Relaxed structures from a DFT study of the etch step (*AsH)(*Cl)InCl2 → the surface without it + InCl3(g) (InCl3 leaving; once the site has reacted with 3 HCl) on bare InAs(110)

They can include metastable forms and reference structures, such as a clean host or a free molecule. Learned potentials proposed many of the starting structures, and made any amorphous part.

A slab (As30Cl2H2In30), relaxed in r2SCAN+rVV10 with the first 24 atoms held:
64
Lattice="12.9027 0 0 0 12.1648 0 0 0 22.5" pbc="T T F"
As 2.15 1.718 6.001
As 6.451 1.719 6
As 10.752 1.718 6.001
As 2.151 7.801 6
As 6.451 7.801 6
As 10.752 7.801 6
In 0 0.429 6.723
In 4.301 0.43 6.723
In 8.601 0.43 6.723
In 0 6.512 6.723
In 4.301 6.512 6.723
In 8.602 6.512 6.723
In 2.15 3.001 8.326
In 6.451 3 8.326
In 10.753 3.001 8.326
In 2.151 9.083 8.326
In 6.451 9.083 8.326
In 10.752 9.083 8.326
As 0 4.536 8.421
As 4.301 4.535 8.42
As 8.602 4.535 8.42
As 0 10.617 8.421
As 4.301 10.618 8.421
As 8.602 10.618 8.421
As 6.45 1.519 10.534
In 8.625 6.099 10.548
As 6.451 7.619 10.549
In 4.267 0.002 10.572
As 2.127 1.546 10.553
As 10.771 1.538 10.554
In 0.008 6.043 10.591
In 4.277 6.091 10.555
As 2.132 7.633 10.571
As 10.778 7.631 10.571
In 0.003 12.134 10.58
In 8.624 12.158 10.575
As 8.651 4.476 12.642
In 6.433 3.058 12.683
As 4.23 4.488 12.668
In 6.4 9.187 12.684
As 8.636 10.597 12.722
As 4.251 10.672 12.718
In 10.824 2.934 12.814
As 0.04 4.522 12.752
In 2.116 9.115 12.79
In 10.833 9.105 12.794
As 0.013 10.703 12.753
In 2.126 2.845 12.871
In 8.879 6.386 14.347
In 8.836 0.37 14.446
In 4 6.4 14.386
In 0.005 6.524 14.439
As 6.41 1.36 14.711
As 6.446 7.41 14.689
In 4.036 0.019 14.881
In 0.014 0.181 14.863
As 2.123 1.732 15.229
As 10.817 1.786 15.188
As 2.095 7.899 15.198
As 10.786 7.867 15.184
H 6.552 2.321 15.869
H 6.437 8.365 15.856
Cl 12.809 10.599 16.524
Cl 4.577 10.573 16.574

A slab (As30Cl2H2In30), relaxed in r2SCAN+rVV10 with the first 24 atoms held:
64
Lattice="12.9027 0 0 0 12.1648 0 0 0 25" pbc="T T F"
As 2.15 1.718 6.001
As 6.451 1.719 6
As 10.752 1.718 6.001
As 2.151 7.801 6
As 6.451 7.801 6
As 10.752 7.801 6
In 0 0.429 6.724
In 4.301 0.43 6.723
In 8.601 0.43 6.723
In 0 6.512 6.723
In 4.301 6.512 6.723
In 8.602 6.512 6.723
In 2.15 3.001 8.326
In 6.451 3 8.326
In 10.753 3.001 8.326
In 2.151 9.083 8.326
In 6.451 9.083 8.326
In 10.752 9.083 8.326
As 0 4.536 8.421
As 4.301 4.535 8.42
As 8.602 4.535 8.42
As 0 10.617 8.421
As 4.301 10.618 8.421
As 8.602 10.618 8.421
As 2.188 1.486 10.502
As 6.416 1.486 10.503
In 4.303 6.12 10.548
As 10.754 7.593 10.526
As 10.754 1.532 10.56
In 0.027 6.087 10.565
In 8.576 6.088 10.562
As 2.158 7.673 10.597
As 6.446 7.677 10.6
In 0.006 12.158 10.563
In 8.598 12.158 10.562
In 4.302 12.016 10.678
In 2.181 3.057 12.6
In 6.425 3.058 12.599
As 0.03 10.52 12.647
As 8.576 10.521 12.647
As 0.003 4.534 12.714
As 8.603 4.531 12.709
As 4.303 4.59 12.722
In 10.754 9.021 12.749
In 10.756 3.005 12.765
In 2.345 9.168 12.841
In 6.26 9.168 12.847
As 4.302 10.91 13.031
In 8.806 0.255 14.349
In 12.703 0.254 14.349
In 0.032 6.543 14.386
In 8.569 6.538 14.383
In 4.302 6.538 14.485
As 2.066 1.501 14.762
As 6.54 1.503 14.761
As 2.147 7.827 15.15
As 10.751 7.787 15.089
As 10.754 1.73 15.152
As 6.458 7.825 15.152
H 1.613 2.533 15.77
H 6.989 2.534 15.771
In 4.304 0.664 15.911
Cl 4.307 10.636 16.764
Cl 4.302 2.313 17.647

A slab (As30Cl2H2In30), relaxed in r2SCAN+rVV10 with the first 24 atoms held:
64
Lattice="12.9027 0 0 0 12.1648 0 0 0 25" pbc="T T F"
As 2.15 1.718 6.001
As 6.451 1.719 6
As 10.752 1.718 6.001
As 2.151 7.801 6
As 6.451 7.801 6
As 10.752 7.801 6
In 0 0.429 6.724
In 4.301 0.43 6.723
In 8.601 0.43 6.723
In 0 6.512 6.723
In 4.301 6.512 6.723
In 8.602 6.512 6.723
In 2.15 3.001 8.326
In 6.451 3 8.326
In 10.753 3.001 8.326
In 2.151 9.083 8.326
In 6.451 9.083 8.326
In 10.752 9.083 8.326
As 0 4.536 8.421
As 4.301 4.535 8.42
As 8.602 4.535 8.42
As 0 10.617 8.421
As 4.301 10.618 8.421
As 8.602 10.618 8.421
In 4.314 0.038 10.532
As 2.141 1.522 10.541
As 6.479 1.532 10.54
As 10.755 1.546 10.571
In 4.295 6.107 10.55
In 8.612 6.06 10.578
In 12.878 6.072 10.573
As 2.124 7.64 10.576
As 6.466 7.624 10.553
As 10.745 7.643 10.575
In 8.627 12.139 10.574
In 12.884 12.139 10.583
As 4.283 10.493 12.545
In 2.207 3.016 12.709
In 6.427 3.003 12.741
As 8.606 4.497 12.715
As 12.899 4.492 12.694
As 4.323 4.568 12.682
As 8.607 10.608 12.725
In 10.749 2.947 12.841
In 6.49 9.029 12.813
In 2.048 9.053 12.847
In 10.785 9.093 12.825
As 12.884 10.701 12.768
H 4.389 11.414 13.752
In 0.006 6.461 14.4
In 4.305 6.523 14.411
In 8.622 6.489 14.393
In 8.575 0.396 14.453
In 12.785 0.332 14.718
As 6.147 1.329 14.787
As 1.829 2.102 15.125
As 6.478 7.774 15.141
As 10.77 7.769 15.126
As 10.633 1.745 15.213
As 2.142 7.763 15.157
In 3.287 0.124 15.711
H 6.548 2.375 15.817
Cl 0.99 11.04 16.488
Cl 4.603 10.685 16.777

A slab (As30Cl2H2In30), relaxed in r2SCAN+rVV10 with the first 24 atoms held:
64
Lattice="12.9027 0 0 0 12.1648 0 0 0 25" pbc="T T F"
As 2.15 1.718 6.001
As 6.451 1.719 6
As 10.752 1.718 6.001
As 2.151 7.801 6
As 6.451 7.801 6
As 10.752 7.801 6
In 0 0.429 6.724
In 4.301 0.43 6.723
In 8.601 0.43 6.723
In 0 6.512 6.723
In 4.301 6.512 6.723
In 8.602 6.512 6.723
In 2.15 3.001 8.326
In 6.451 3 8.326
In 10.753 3.001 8.326
In 2.151 9.083 8.326
In 6.451 9.083 8.326
In 10.752 9.083 8.326
As 0 4.536 8.421
As 4.301 4.535 8.42
As 8.602 4.535 8.42
As 0 10.617 8.421
As 4.301 10.618 8.421
As 8.602 10.618 8.421
As 2.186 1.487 10.503
As 6.417 1.487 10.504
In 4.304 6.122 10.548
As 10.753 7.592 10.526
As 10.753 1.531 10.56
In 0.027 6.085 10.567
In 8.573 6.09 10.562
As 2.157 7.674 10.597
As 6.445 7.679 10.602
In 0.005 12.157 10.563
In 8.599 12.157 10.563
In 4.302 12.019 10.675
In 2.181 3.056 12.602
In 6.421 3.057 12.601
As 0.026 10.52 12.646
As 8.577 10.521 12.647
As 0.002 4.532 12.714
As 8.6 4.529 12.707
As 4.3 4.592 12.724
In 10.753 9.019 12.748
In 10.753 3.003 12.764
In 2.341 9.168 12.841
In 6.261 9.169 12.852
As 4.3 10.908 13.025
In 8.807 0.255 14.349
In 12.696 0.255 14.347
In 0.025 6.543 14.385
In 8.567 6.535 14.379
In 4.296 6.542 14.485
As 2.063 1.493 14.756
As 6.536 1.495 14.757
As 2.141 7.828 15.149
As 10.746 7.788 15.089
As 10.751 1.733 15.152
As 6.457 7.824 15.152
H 1.621 2.521 15.773
H 6.973 2.518 15.781
In 4.301 0.63 15.888
Cl 4.304 10.606 16.754
Cl 4.296 2.255 17.648

A slab (As30Cl3H3In30), relaxed in r2SCAN+rVV10 with the first 24 atoms held:
66
Lattice="12.9027 0 0 0 12.1648 0 0 0 25" pbc="T T F"
As 2.15 1.718 6.001
As 6.451 1.719 6
As 10.752 1.718 6.001
As 2.151 7.801 6
As 6.451 7.801 6
As 10.752 7.801 6
In 0 0.429 6.724
In 4.301 0.43 6.723
In 8.601 0.43 6.723
In 0 6.512 6.723
In 4.301 6.512 6.723
In 8.602 6.512 6.723
In 2.15 3.001 8.326
In 6.451 3 8.326
In 10.753 3.001 8.326
In 2.151 9.083 8.326
In 6.451 9.083 8.326
In 10.752 9.083 8.326
As 0 4.536 8.421
As 4.301 4.535 8.42
As 8.602 4.535 8.42
As 0 10.617 8.421
As 4.301 10.618 8.421
As 8.602 10.618 8.421
In 4.301 0.034 10.531
In 4.301 6.126 10.532
As 2.135 1.537 10.554
As 6.466 1.537 10.553
As 10.752 1.534 10.568
In 8.605 6.063 10.581
In 12.899 6.064 10.582
As 2.129 7.64 10.567
As 6.473 7.639 10.566
As 10.752 7.62 10.558
In 8.611 12.14 10.578
In 12.893 12.14 10.578
As 4.301 10.526 12.543
In 2.226 3.116 12.672
In 6.376 3.116 12.672
As 8.604 4.529 12.744
As 12.901 4.529 12.744
As 4.301 4.682 12.692
As 0.024 10.561 12.701
As 8.578 10.561 12.701
In 10.752 2.994 12.787
In 10.752 9.04 12.811
In 2.181 8.979 12.884
In 6.422 8.979 12.884
H 4.302 11.391 13.774
In 8.744 0.296 14.435
In 12.76 0.296 14.436
In 0.033 6.513 14.465
In 8.569 6.513 14.465
In 4.301 6.271 14.833
As 2.114 1.598 14.882
As 6.488 1.597 14.882
As 10.752 7.779 15.132
As 10.752 1.741 15.178
As 2.156 7.787 15.207
As 6.446 7.787 15.207
H 1.582 2.665 15.808
H 7.02 2.664 15.807
In 4.301 0.874 16.259
Cl 4.298 10.652 16.288
Cl 4.3 4.385 16.365
Cl 4.306 1.593 18.478

A slab (As30Cl3H3In30), relaxed in r2SCAN+rVV10 with the first 24 atoms held:
66
Lattice="12.9027 0 0 0 12.1648 0 0 0 25" pbc="T T F"
As 2.15 1.718 6.001
As 6.451 1.719 6
As 10.752 1.718 6.001
As 2.151 7.801 6
As 6.451 7.801 6
As 10.752 7.801 6
In 0 0.429 6.724
In 4.301 0.43 6.723
In 8.601 0.43 6.723
In 0 6.512 6.723
In 4.301 6.512 6.723
In 8.602 6.512 6.723
In 2.15 3.001 8.326
In 6.451 3 8.326
In 10.753 3.001 8.326
In 2.151 9.083 8.326
In 6.451 9.083 8.326
In 10.752 9.083 8.326
As 0 4.536 8.421
As 4.301 4.535 8.42
As 8.602 4.535 8.42
As 0 10.617 8.421
As 4.301 10.618 8.421
As 8.602 10.618 8.421
In 4.329 0.027 10.54
As 2.142 1.505 10.517
As 6.475 1.544 10.547
In 4.316 6.117 10.55
As 10.749 1.534 10.563
In 8.597 6.056 10.576
In 12.882 6.076 10.572
As 2.134 7.633 10.578
As 6.473 7.647 10.57
As 10.734 7.624 10.557
In 8.609 12.132 10.582
In 12.873 12.131 10.593
In 2.234 3.158 12.549
As 4.29 10.541 12.58
As 8.614 4.487 12.703
As 12.886 4.504 12.709
As 4.386 4.605 12.712
As 8.607 10.625 12.747
As 12.872 10.61 12.735
In 10.751 2.928 12.829
In 6.456 2.959 12.79
In 2.105 9.053 12.848
In 6.477 9.062 12.836
In 10.743 9.054 12.803
H 4.324 11.438 13.791
In 0.001 6.49 14.405
In 8.612 6.469 14.39
In 8.549 0.433 14.468
In 4.302 6.563 14.455
In 12.648 0.19 14.674
As 1.979 1.619 14.704
As 6.177 1.403 14.913
As 10.749 7.766 15.123
As 10.647 1.745 15.208
As 2.121 7.788 15.175
As 6.496 7.782 15.154
H 1.498 2.663 15.69
H 6.761 2.505 15.791
Cl 4.408 10.414 16.394
In 2.999 0.12 16.585
Cl 0.672 11.161 16.77
Cl 3.377 1.385 18.514

A slab (As30Cl3H3In30), relaxed in r2SCAN+rVV10 with the first 24 atoms held:
66
Lattice="12.9027 0 0 0 12.1648 0 0 0 25" pbc="T T F"
As 2.15 1.718 6.001
As 6.451 1.719 6
As 10.752 1.718 6.001
As 2.151 7.801 6
As 6.451 7.801 6
As 10.752 7.801 6
In 0 0.429 6.724
In 4.301 0.43 6.723
In 8.601 0.43 6.723
In 0 6.512 6.723
In 4.301 6.512 6.723
In 8.602 6.512 6.723
In 2.15 3.001 8.326
In 6.451 3 8.326
In 10.753 3.001 8.326
In 2.151 9.083 8.326
In 6.451 9.083 8.326
In 10.752 9.083 8.326
As 0 4.536 8.421
As 4.301 4.535 8.42
As 8.602 4.535 8.42
As 0 10.617 8.421
As 4.301 10.618 8.421
As 8.602 10.618 8.421
In 4.327 0.025 10.541
As 2.141 1.505 10.52
As 6.474 1.542 10.546
As 10.745 1.537 10.565
In 4.315 6.117 10.55
In 8.596 6.059 10.574
In 12.884 6.076 10.572
As 2.135 7.635 10.578
As 6.471 7.648 10.57
As 10.735 7.624 10.559
In 8.61 12.132 10.581
In 12.869 12.133 10.591
In 2.23 3.153 12.557
As 4.288 10.544 12.583
As 8.61 4.493 12.703
As 12.885 4.505 12.71
As 4.384 4.599 12.71
As 8.607 10.626 12.747
As 12.868 10.613 12.732
In 10.746 2.934 12.83
In 6.457 2.955 12.788
In 2.102 9.057 12.848
In 6.476 9.065 12.838
In 10.742 9.055 12.805
H 4.321 11.441 13.794
In 0 6.49 14.407
In 8.609 6.471 14.393
In 4.299 6.559 14.448
In 8.553 0.435 14.466
In 12.649 0.198 14.665
As 1.984 1.619 14.723
As 6.184 1.405 14.914
As 10.748 7.767 15.124
As 10.648 1.749 15.206
As 2.123 7.788 15.173
As 6.49 7.781 15.154
H 1.486 2.66 15.702
H 6.777 2.508 15.784
Cl 4.4 10.424 16.409
In 2.956 0.101 16.619
Cl 0.643 11.136 16.76
Cl 3.29 1.347 18.568

A slab (As30H3In29), relaxed in r2SCAN+rVV10 with the first 24 atoms held:
62
Lattice="12.9027 0 0 0 12.1648 0 0 0 25" pbc="T T F"
As 2.15 1.718 6.001
As 6.451 1.719 6
As 10.752 1.718 6.001
As 2.151 7.801 6
As 6.451 7.801 6
As 10.752 7.801 6
In 0 0.429 6.724
In 4.301 0.43 6.723
In 8.601 0.43 6.723
In 0 6.512 6.723
In 4.301 6.512 6.723
In 8.602 6.512 6.723
In 2.15 3.001 8.326
In 6.451 3 8.326
In 10.753 3.001 8.326
In 2.151 9.083 8.326
In 6.451 9.083 8.326
In 10.752 9.083 8.326
As 0 4.536 8.421
As 4.301 4.535 8.42
As 8.602 4.535 8.42
As 0 10.617 8.421
As 4.301 10.618 8.421
As 8.602 10.618 8.421
In 4.301 0.038 10.546
As 2.136 1.541 10.546
As 6.466 1.541 10.545
As 10.753 1.551 10.569
In 0.004 6.073 10.568
In 4.302 6.068 10.578
In 8.6 6.072 10.567
As 2.15 7.629 10.565
As 6.453 7.628 10.565
As 10.753 7.62 10.556
In 8.612 12.149 10.567
In 12.893 12.15 10.567
As 4.301 10.555 12.606
As 0.026 4.521 12.708
As 4.302 4.511 12.719
As 8.578 4.521 12.707
As 8.622 10.628 12.722
As 12.884 10.629 12.721
In 2.162 2.952 12.791
In 6.441 2.952 12.791
In 10.753 3.03 12.793
In 2.117 9.069 12.809
In 6.485 9.07 12.807
In 10.752 9.074 12.784
H 4.299 11.419 13.845
In 8.665 0.463 14.406
In 12.845 0.464 14.405
In 4.302 6.512 14.389
In 8.606 6.505 14.391
In 12.901 6.505 14.393
As 2.315 1.38 14.914
As 6.292 1.376 14.911
As 2.148 7.789 15.13
As 6.456 7.789 15.129
As 10.752 7.794 15.115
As 10.754 1.779 15.152
H 1.717 2.498 15.766
H 6.889 2.491 15.766
